First-principles data

Within HSE06 on r2SCAN+rVV10 geometries, a free-standing (101) film of 4 cation layers cut from polar orthorhombic (Pca21) HfO2 (polar axis c, bare) (remark: not checked against measurements; it may have no barrier to the lower form; only metastable) is found to have a vacuum level on the side the polarization points toward minus that on the opposite side of -1.20 eV.
Within r2SCAN, an In atom (neighbours O at 2.16, 2.23, 2.24, 2.27 and 2.29 Å; H at 1.86 Å; nearest metal Zn at 3.16 Å; 1.86 Å from the defect) at an O vacancy holding one H (charge +1; as H on metal; the missing O was bonded to 2 In and 2 Zn; nearest metals Zn at 2.2 Å, Zn at 2.3 Å, In at 2.3 Å, In at 2.6 Å and In at 3.0 Å) in In-Zn-O in the amorphous phase (In:Zn at. ratio 2:1) (remark: not checked against measurements; a learned potential made the glass; without the cell's charged background, about 0.2 eV higher per unit of positive charge; with the core hole its sign may differ) is found to have an In 1s XPS binding energy shift (initial-state approximation) referenced to the mean of all In sites in the defect-free film of 0.16 eV and an initial-state In 1s core-level shift (CLS) from the same atom's binding energy in the pristine structure of 0.05 eV.
The Nb-Ge pair (Nb_{Zr}–Ge_{Zr}) in m-zirconia (charge -2, spin 1/2, about C1 symmetry, nucleus: Nb with 7 O at 2.00 to 2.28 Å, part of the defect and with the most spin) was studied in PBEsol on HSE06 geometries, where its atomic spin population (Voronoi partitioning) equals 0.637 electrons.
oxygen interstitial (O_i) in amorphous InGaZnO4 (at a site where it rests at charge 0 as a peroxide ion, with O bonded to Ga at 1.86 Å, Ga at 2.25 Å, and O bonded to Zn at 1.92 Å) was studied in r2SCAN (remark: a learned potential made the glass; not checked against measurements, and a related check on crystals missed; a single hole may be bound too weakly; one site in one model; includes a lasting rearrangement of the glass), where its E(-/2-) - E_VBM equals 0.38 eV.
Within r2SCAN+rVV10, the etch step (*Ge)(*GeH)GeBr2 + Br(g) → (*GeH)GeBr3 + *Ge• (Br• breaking the Ge-Ge back bond; once the site has reacted with 1 HBr) on (110) surface of germanium with one H atop every top-layer Ge atom (1.36 nm² cell) (remark: without the halogen atom's spin-orbit coupling) is found to have a zero-point contribution to the reaction energy, referenced to the separated reactants and taken to the product of 0.02 eV.
Within r2SCAN+rVV10, a Cl atom (in Cl5W; bonded to W; Cl-W 2.27 Å; one of 2 alike) of reacted WCl6 (split into Cl5W (on Co and Si) and Cl (on Si)) on uncovered (111) face of CoSi2 with a terminal silicon–cobalt–silicon trilayer (coverage 0.91 per nm²) (remark: other products may be lower) is found to have a height above the topmost non-hydrogen atom of the adsorbate-free surface of 2.6 Å.
The vacancy-O pair (V_{As}–O_{As}) in zinc-blende gallium arsenide (F-43m) (net spin 1 μB at charge +1 and 0 μB at charge 0, in a metastable form at charge +1) was studied in HISS + one-dimensional multiphonon theory with HSE06 coupling (remark: one charge is never the lowest (negative U); one vibration describes it poorly; from an extrapolated curve; such values missed their lab check badly, and real capture can be far faster), where its direct non-radiative multiphonon capture cross-section for holes at 300 K, defect initially in charge state 0 equals 7.9e-15 cm².
Within harmonic transition-state theory on r2SCAN+rVV10//rev-vdW-DF2, the reaction Ni(tmeda)Cl* + AlH3Cl* → NiH(tmeda)Cl* + AlH2Cl* on Al-terminated NiAl(100) (tmeda: tetramethylethylenediamine) (remark: the same calculation in rev-vdW-DF2 missed its lab check on barriers) is found to have a log10 of the forward reaction rate per site in s⁻¹ at unit coverages and 200 °C of 12.8, a log10 of the forward reaction rate per site in s⁻¹ at unit coverages and 300 °C of 12.8, a log10 of the forward reaction rate per site in s⁻¹ at unit coverages and 400 °C of 12.9 and a log10 of the reverse rate coefficient in s⁻¹ per surface site at 300 °C, for unit coverages of the reacting species of 11.2.
the gas-phase ion-pair formation e⁻ + CoH(chd) → Co(chd)⁺ + H⁻ + e⁻ (chd: 1,3-cyclohexadiene) was studied in CCSD(T)//ωB97X-D3(BJ) (remark: not checked against measurements; spin-contaminated), where its 0 K thermochemical threshold energy equals 8.21 eV.
Within HSE06 on r2SCAN geometries, a PKA on the Sb sublattice of aluminum antimonide (AlSb) (F-43m) (bonded to 4 Al, 144-atom cell at 0 K, kicked along [-0.08 -1 -0.75], 33° from pointing at a bonded neighbour, on a line that passes 0.7 Å from the Sb atom 4.3 Å ahead, one trajectory after a recoil of 24.8 eV) (remark: not checked against measurements) is found to have a total formation energy of the relaxed residual defects of 4.11 eV.
The 6 Ga atoms in amorphous InGaZnO_x (In/Ga/Zn molar ratio 10/1/1) (defect-free, quenched sample 5) was studied in HSE06 on r2SCAN geometries (remark: such values missed their lab check; a learned potential made the glass), where its all-site mean magnitude of C_Q (eQV_zz/h) for ⁷¹Ga equals 16.9 MHz and its ⟨abs(C_Q)⟩ of ⁷¹Ga over the 5 sites with 4 Ga–O bonds each equals 16.8 MHz.
Within PBEsol ΔSCF on r2SCAN geometries, an O atom (bonded to 1 Si at 1.60 Å and 1 Al at 1.72 Å with an angle of 123°; bonded to the added Al; 4.2 Å into the amorphous SiO2 from the electrode's outer plane) at Al on Si's site (3.0 Å into the amorphous SiO2 from the electrode's outer plane) in a stack of amorphous SiO2 sandwiched between W(110) electrodes with 1.8 additional O atoms/nm² (remark: atoms' shifts narrowly missed their lab check; one small model of the interface; the stack has a lower, rebuilt form; includes a wider rearrangement of the stack) is found to have a ΔE_B(O 1s) relative to the same atom in the defect-free system of -1.38 eV, a contribution of initial-state effects to the oxygen 1s XPS shift compared with the same atom without the defect of -1.26 eV and a final-state term of ΔE_B(O 1s) relative to the same atom in the defect-free model of -0.12 eV.
a single Pd adatom at a square-microfacet (A-type) step on the Re(0001) surface was studied in transition-state theory on r2SCAN+rVV10 (remark: this method missed its lab check on barriers), where its hopping rate per path along the step edge, at its foot, at 25 °C equals 0.13 s⁻¹, its hopping rate per path along the step edge, at its foot, at 100 °C equals 65 s⁻¹, its hopping rate per path along the step edge, at its foot, at 250 °C equals 81000 s⁻¹ and its hopping rate per path along the step edge, at its foot, at 400 °C equals 4.2e+06 s⁻¹.
One impact of a neutral 25 eV Xe atom on dimerized Si(100) (2×1) with a single Br chemisorbed on every dimer atom (incident along the normal, aimed at a point 0.1 Å from the highest Si atom, on a line that passes 0.77 Å from Br 2.1 Å above the top and 0.10 Å from Si at the top, slab at 0 K, depths below the host's highest atom, negative above it) was studied in r2SCAN molecular dynamics (remark: one trajectory, not a mean), where its projectile depth at 1.3 fs equals -6.27 Å, its projectile depth at 11.6 fs equals -5.65 Å, its projectile depth at 22.3 fs equals -5.00 Å, its projectile depth at 33.3 fs equals -4.35 Å, its projectile depth at 45.8 fs equals -3.72 Å and its projectile depth at 48.8 fs equals -3.60 Å.
the gas-phase dissociative ionization e⁻ + CuCp(OH) → CuCp + OH⁺ + 2 e⁻ was studied in CCSD(T)//ωB97X-D3(BJ) (remark: not checked against measurements), where its 0 K thermochemical threshold energy equals 15.79 eV.
Within HISS, Cl on O's site in Cu2O (Pn-3m) (net spin 0 μB at charge +1 and 1 μB at charge 0) (remark: it has rearranged away from the named sites; one charge is never the lowest (negative U); one vibration describes it poorly; from an extrapolated curve; such barriers missed their lab check, and real ones can be far lower) is found to have a Marcus barrier for electron capture in charge state +1 of 0.05 eV and a hole capture barrier from Marcus theory (initial charge state 0) of 0.30 eV.
antipolar orthorhombic (Pbca) ZrO2 with Pr on 6.25% of the cation sites and compensating vacancies on 1.56% of the O sites (stress-free, one quasi-random Zr30Pr2O63 cell) was studied in HSE06 on r2SCAN+rVV10 geometries (remark: not checked against measurements), where its relative energy with respect to the ferroelectric Pca2_1 phase equals -0.8 meV per formula unit.
A hydroxyl's O at an O vacancy holding two H (charge +2) in amorphous In-Ga-Zn oxide (In:Ga:Zn = 4:1:1) was studied in r2SCAN (remark: such values missed their lab check; a learned potential made the glass; some sites aren't minima in HSE06; some sites include a lasting rearrangement of the glass), where its mean magnitude of the ¹⁷O quadrupolar coupling constant C_Q over 7 sites equals 5.28 MHz, its minimum magnitude of the ¹⁷O quadrupolar coupling constant C_Q over 7 sites equals 3.26 MHz, its largest absolute ¹⁷O quadrupole coupling constant C_Q among 7 sites equals 6.13 MHz and its 1σ variation over 7 sites in the unsigned ¹⁷O NMR quadrupolar coupling C_Q equals 0.97 MHz.
Within LDA, perovskite BaZrO3 with 1 La and 1 Li both substituting for Ba per 8 formula units (lowest arrangement found, stress-free, space group Pm) (remark: not checked against measurements) is found to have a computed energy gap of 3.42 eV.
Within r2SCAN, silicon at the coincidence-lattice interface between the (111) face of Rh and the (001) face of TiN (one solute atom per 1.00 nm², matched at 16:11 surface cells, rotated by 4.3°, TiN strained by 2.4% and -0.8%) (remark: this method missed its lab check; an idealized interface, with no sites tried inside the TiN; the host has moments that may be an artifact) is found to have a Rice-Wang strengthening energy per solute atom (positive = strengthening, negative = embrittling), solute remaining on the Rh surface of -0.38 eV and a segregation-induced change in ideal work of fracture per unit area, solute ending up on the Rh fracture surface of -0.06 J/m2.
Cd on Ga's site next to Si on Ga's site in wurtzite GaN (P63mc) (in its lowest form at each charge) was studied in HSEsol (remark: not checked against measurements), where its E(+/0) - E_VBM equals 0.12 eV, its dε(+1/0)/dP, referenced to the VBM equals -2 meV/GPa and its d(E_C − E_T)/dp, +1/0 level equals 39 meV/GPa.
Within r2SCAN ΔSCF on r2SCAN+rVV10 geometries, a surface O atom (bonded to H and Si, and to Mg of the adsorbate; 0.5 Å below the adsorbate-free surface's top heavy atom) beside the adsorbed product of the step O-Mg(EtCp)* + O3 → O-Mg(EtCpO3)* (earlier: Mg(EtCp)2 binds at O-H and loses EtCp as EtCpH) on hydroxylated α-cristobalite SiO2(101) (single silanols, 4.9 OH/nm²) (coverage 0.61 per nm²) (remark: its lab check passed, but had no case like this; the product may have lower forms) is found to have an O 1s core-level binding energy (CLBE, from the surface's pre-adsorption vacuum level, aligned to one measured peak) of 538.23 eV, an O 1s CLS relative to the substrate component of 0.26 eV, an initial-state contribution to the substrate-referenced oxygen 1s binding-energy shift of 0.53 eV and a final-state contribution to the O 1s core-level shift relative to the substrate peak of -0.27 eV.
a bilayer of GaSe-type GaInS2 (S-In-Ga-S from the bottom) on SnS2 in AbC BccB stacking (sites lettered from the bottom, anions in capitals, strained to a common lattice) was studied in LDA (remark: not checked against measurements), where its energy relative to AbC AbbA stacking equals -0.62 meV per unit cell, its van der Waals gap (distance between facing atomic planes) equals 2.869 Å, its out-of-plane potential difference (top minus bottom, in vacuum) equals 427.8 mV, its rigid-layer shear (C) mode frequency equals 17.8 cm⁻¹ and its layer-breathing mode (LBM) frequency for rigid layers equals 32.2 cm⁻¹.
A Zn atom (bonded to 4 O at 1.93 to 2.02 Å) (the lower in coupling of 2 such) in amorphous InGaZnO_x (In/Ga/Zn molar ratio 3/2/1) (defect-free, quenched sample 7) was studied in r2SCAN (remark: such values missed their lab check; a learned potential made the glass), where its ⁶⁷Zn C_Q equals 18.6 MHz and its asymmetry parameter η of the electric field gradient tensor equals 0.26.